Within r²SCAN+rVV10, La in place of Hf at the 180° domain wall on (010) in polar orthorhombic (Pca21) HfO2 (with the tetragonal pattern reversed and the polar layers in register, which is locally Pbca, at +1% biaxial strain across the polar axis, charge -1, defect at (0, 0, 0) of the non-polar parent's cell, one defect per 53 Å² of wall) is found to have a d_min(La) at the lowest-energy domain-wall site of 2.25 Å, a Bader charge on La at the lowest-energy domain-wall site of 2.14 e, a minimum La bond length in the lower-energy domain of 2.24 Å and a Bader charge on La in the energetically favored domain of 2.14 e.